Simulation summary

gaseous TeO2 (name: tellurium dioxide) was studied in ωB97X-D3(BJ), where its central atom–ligand distance d(Te–O) equals 1.771 Å and its bond angle ∠(O–Te–O) equals 110 °.
Within ωB97X-D3(BJ), gaseous Te(OH)2⁻ (doublet, anion of: dihydroxotellurium) is found to have a central atom–ligand distance d(Te–O) of 2.154 Å and a bond angle ∠(O–Te–O) of 165 °.
Within ωB97X-D3(BJ), gaseous TeOF4⁺ (doublet, cation of: tetrafluorooxotellurium) is found to have a distance between Te and O of 1.885 Å, a shortest distance from the central tellurium atom to a ligand fluorine atom of 1.796 Å, a longest Te–F distance from the central atom to a ligand of 1.817 Å, a minimum bond angle θ(F–Te–F) of 92 °, a ∠(F–Te–F)_max of 175 ° and a smallest fluorine–tellurium–oxygen angle of 87 °.
Within ωB97X-D3(BJ), gaseous TeO2F2 (name: difluorodioxotellurium) is found to have a central atom–ligand distance d(Te–O) of 1.754 Å, a central atom–ligand distance d(Te–F) of 1.848 Å, a bond angle ∠(F–Te–F) of 93 °, a F–Te–O angle of 107 ° and a bond angle ∠(O–Te–O) of 129 °.
Within ωB97X-D3(BJ), gaseous TeOF⁻ (singlet, anion of: fluorooxotellurium) is found to have a distance between Te and O of 1.837 Å, a distance between Te and F of 1.999 Å and a F–Te–O angle of 102 °.
Within ωB97X-D3(BJ), gaseous Te(OH) (name: hydroxotellurium) is found to have a distance between Te and O of 1.949 Å.
gaseous TeOCl⁻ (singlet, anion of: chlorooxotellurium) was studied in ωB97X-D3(BJ) (remark: a ground state's spin is unsure), where its distance between Te and O equals 1.838 Å, its distance between Te and Cl equals 2.472 Å and its Cl–Te–O angle equals 105 °.
gaseous TeOF4 (name: tetrafluorooxotellurium) was studied in ωB97X-D3(BJ), where its distance between Te and O equals 1.749 Å, its shortest distance from the central tellurium atom to a ligand fluorine atom equals 1.838 Å, its longest Te–F distance from the central atom to a ligand equals 1.855 Å, its minimum bond angle θ(F–Te–F) equals 84 °, its ∠(F–Te–F)_max equals 160 ° and its smallest fluorine–tellurium–oxygen angle equals 100 °.